DFT results

Within r²SCAN, fluorine interstitial solute in the (101)[010] symmetric tilt grain boundary of the θ-CuAl₂ phase (most stable interstitial site, one solute atom per 0.92 nm²) (remark: not checked against measurements; a lower structure of the clean boundary exists) is found to have a segregation energy relative to an interstitial site in bulk CuAl₂ (negative = favourable) of -0.66 eV.